Calculated properties

r2SCAN with HSE06 band edges run on B-Ta₂O₅, As_O defect, 8f site, fractional coordinates 0.11, 0.45, 0.97 (remark: further charges may be stable) finished: PL band width W(300 K) for hole capture by the -1 state = 0.56 eV
r2SCAN with HSE06 band edges run on CaSi2O5 (P-1), interstitial Ca (remark: further charges may be stable) finished: PL band width W(300 K) for hole capture by the +1 state = 0.94 eV
r2SCAN with HSE06 band edges run on monoclinic SnYF₇ (P2₁/c), Fᵢ defect finished: emission FWHM at 300 K for electron capture in charge state 0 = 0.86 eV
r2SCAN with HSE06 band edges run on BaTi4O9 (Pmmn), Al on Ti's site, site 4e at 0.25 0.54 0.69 (remark: further charges may be stable) finished: emission FWHM at 300 K for electron capture in charge state 0 = 0.75 eV